First-principles data

Compound  Space group  Case  Functional  Work function [eV]
Rh2PtGe3  Pnma  (301) surface  r²SCAN  4.97
(010) Ba₄CaN₁₂W₄Y surface  Cmmm  -  r²SCAN  1.13
Ba2Gd7Sb5Te4  I4/mmm  (001) surface  r²SCAN  1.63
Zr4BN  Imma  (101) surface  r²SCAN  4.20
(110) Pd₂Ta surface  Immm  -  r²SCAN  4.78
(210) Bi₂Zr surface  Pnma  -  r²SCAN  4.22
(101) B₆V₅ surface  Cmmm  -  r²SCAN  4.64
orthorhombic MnP  Pnma  (101) surface  r²SCAN  4.96
(0001) Hg₃N₁₂Nb₁₃ surface  P6̄m2  -  r²SCAN  4.82
(101̄0) C₂NTaTi₂ surface  P6₃/mmc  -  r²SCAN  3.83
(001) Ge₄Sc₂Ti₃ surface  Pnma  -  r²SCAN  4.03
CaZr2O4  Cmcm  (023) surface  r²SCAN  3.31